Simulation summary

[BLYP] RbMnSb (#129), Mg_{Mn}, under -1.5% of biaxial strain in the (001) plane (on the ordered crystal's own axes), 1 in 8 (remark: doubtful: it includes the strain energy of another functional's geometry): substitutional energy = -0.8 eV
[GGA-PBEsol] ullmannite-type PdSbSe, Br_{Se}, 1 in 8: substitutional energy = 0.3 eV